We ran r²SCAN+rVV10 on monolayer GaInSSe2 in the α-In2Se3 structure (bottom to top: Se-Ga-S-In-Se) (relaxed from polar initial positions, fourfold metal on the lower side, sixfold on the upper) (remark: not checked against measurements) and found that its thickness between its outer atomic planes is 6.28 Å, its height of the middle anion above the metals' mean is 0.286 Å, its out-of-plane 2D polarization (positive upward) is -13.71 pC/m and its electrostatic potential step (vacuum above minus below) is -1.548 V.